Simulation summary

CsCl-type RuSi (Pm-3m), (110) surface, 6.1 Å film; optB88-vdW (remark: doubtful: it includes the strain energy of another functional's geometry); surface energy σ 1.7 J m⁻²
HfZrO4 (P-4m2), neutral Zr-on-Hf antisite, 24-atom cell, from the pure elements; PBEsol (remark: doubtful); ΔEf 0.0 eV
ruthenium, (001)-oriented film, about 9 Å thick, with Ni for the outermost Ru; PBEsol; mean nearest-neighbor separation 2.528 Å; separation of the outermost nuclei along the surface normal 7.040 Å; separation between a replacement atom and the closest atom in the rest of the thin film 2.493 Å
Mo₃WS₆Se₂ (P3m1); PBE+D3(BJ); theoretical widest DOS gap near the Fermi level EF 0.306 eV; theoretical HOMO-LUMO gap 0.306 eV
NbSi3C4 (R3m); PBEsol; formation energy from the elements 0.0 eV per atom
CdMg3SeTe3 (Pmm2); PBEsol; lattice parameter a 4.488 Å; lattice parameter b 8.995 Å; c-axis lattice parameter 6.305 Å; density 4.222 g/cm3; mean nearest-neighbor separation 2.689 Å; average distance from Te to its 4 nearest neighbors 2.784 Å
In₃AsSb₂(100) (I4̄m2), 6.8 Å film; PBEsol; ionization potential 4.6 eV
Ta₂TiN₃(001) (I4/mmm), 6.5 Å film; PBEsol; mean nearest-neighbor separation 2.087 Å; slab thickness d between the centres of the outermost atoms 4.540 Å; minimum atomic pair distance r_min 1.996 Å
Ti₃HfN₄ (R3̄m), tin-for-titanium substitution (site 2 of 2), 1 in 12; LDA (remark: doubtful: it includes the strain energy of another functional's geometry); energy of substitution 7.5 eV
Ca3Ag3SbP2 (P-62m); LDA; V/N 20 Å^3/atom
Ta₂SSe₃ (R3m), isolated sheet, 2 layers; PBE+D3(BJ); mean density of states in a window of roughly ±0.2 eV centred on EF 0.756 states/eV per atom
TiSi2O6 (C2), P substituting for O (site 3 of 3), 16.7% P; PBEsol; total spin magnetic moment of the cell 1 μB; highest spin moment of any atom 0.297 μB